Simulation summary

[DFT-r2SCAN] CaYNi₄Si₄ (P4/mmm): mass per unit volume = 5.29 g/cm^3, E_compound − E_competing phases = 2 meV atom⁻¹, E_coh = 5.11 eV atom⁻¹, DOS at the Fermi level = 0.53 per eV per atom
[DFT-HSE06] Mg₄W₃TeO₁₆ (P2): mass per unit volume = 6.53 g/cm^3, E_compound − E_competing phases = 4 meV atom⁻¹